Calculated properties

formula  case  functional  remark  result
(431) symmetric tilt boundary with a Σ13 misorientation about [-111] in face-centred cubic Ir  -  r2SCAN meta-GGA  not checked against measurements  work of separation 4.41 J/m^2
bcc Mo Σ3[1-10](11 11 -4)/(1 1 16) ATGB  -  r2SCAN meta-GGA  not checked against measurements  work of separation 5.22 J/m^2
Σ73 (661)[1-10] symmetric tilt grain boundary in fcc Al  -  RPBE  not checked against measurements  work of separation 1.44 J/m^2
the fcc Cu(001) / 7 O atoms per nm² / fcc Cu(001) junction  listed from the bottom up, close-packed rows parallel  r2SCAN meta-GGA  this method missed its lab check; an idealized interface; the parted faces rebuild  W_sep,min 1.55 J/m^2